Simulation summary

Sc5Ge3 (space group No. 193) (under uniaxial strain of +0.8% in the [1-100] direction) was studied in r2SCAN+rVV10, where its density of states within about 0.4 eV of the Fermi level equals 0.576 states/eV per atom, its energy relative to the unstrained cell equals 0.764 meV/atom and its uniaxial stress, positive in tension equals 1.550 GPa.